Computed values

A surface Si atom (bonded to 4 Si, and to Zr of the adsorbate; 1.5 Å below the adsorbate-free surface's top heavy atom) beside reacted ZrCl4 (split into Cl2Zr (on Si) and 2 × Cl (on Si)) on bare Si(100), with buckled dimers (p(2×2)) (coverage 0.85 per nm²) was studied in HSE06 ΔSCF on r2SCAN+rVV10 geometries (remark: its lab check passed, but had no case like this; other products may be lower), where its Si 2p3/2 binding energy (referenced to the vacuum level of the adsorbate-free surface, calibrated to one measured line) equals 104.32 eV and its Si 2p3/2 chemical shift referenced to the substrate's own Si 2p3/2 line equals 0.03 eV.
A Si atom (in C3H8ClOSi; bonded to O, C and Cl, and to O of the surface) of the adsorbed product of the step O-Si(nPr)Cl2* + H2O → O-Si(nPr)Cl(OH)* + HCl (earlier: Si(nPr)Cl3 binds at O-H and loses Cl as HCl) on amorphous SiO2 with 4.1 OH groups/nm² (0.69 nm⁻² coverage) was studied in r2SCAN ΔSCF on r2SCAN+rVV10 geometries (remark: its lab check passed, but had no case like this; one small patch, and a learned potential made the glass; the surface is metastable, as it has a lower form; the product may have lower forms), where its Si 2p3/2 binding energy (referenced to the vacuum level of the adsorbate-free surface, calibrated to one measured line) equals 108.08 eV, its Si 2p3/2 chemical shift referenced to the substrate's own Si 2p3/2 line equals -0.78 eV, its initial-state component of the Si 2p3/2 binding energy shift with respect to the substrate line equals -0.70 eV and its Si 2p3/2 core-level shift from the substrate line (final-state part only) equals -0.08 eV.